Computed values

According to TASK, the S_O defect near the amorphous HfO2/1L MoS2 interface (0.9 Å into the amorphous HfO2 from interface 2, at a site bonded to 3 Hf) (remark: one site in one model; one charge is only metastable; a nearby site is lower; a lower state of another sort isn't counted; includes a wider rearrangement of the stack; not converged with the cell's size; the same calculation in HSE06 missed its lab check) has an energy separation from the monolayer MoS2 VBM up to the (+3/+2) transition level of -0.57 eV. According to HSE06+D3(BJ), an O vacancy near the interface of amorphous SiO2 on one-layer MoS2 (5.5 Å into the amorphous SiO2 from interface 2, at a site bonded to 2 Si) (remark: one site in one model; one charge is only metastable; this method missed its lab check) has an energy separation from the monolayer MoS2 VBM up to the (+1/0) transition level of -1.78 eV, an E_CBM(monolayer MoS2) − ε(+1/0) of 3.90 eV, an E(+1/0) − EV, with EV of amorphous SiO2 of 0.97 eV and an energy from the +1/0 transition level up to the amorphous SiO2 CBM of 6.51 eV. According to r2SCAN+rVV10, an S vacancy near the interface of amorphous Al2O3 on one-layer MoS2 (1.5 Å into the monolayer MoS2 from interface 1, at a site bonded to 3 Mo) (remark: one site in one model; one charge is only metastable; a broken-symmetry spin state; the same calculation in HSE06 missed its lab check) has an energy separation from the monolayer MoS2 VBM up to the (-1/-2) transition level of 1.83 eV.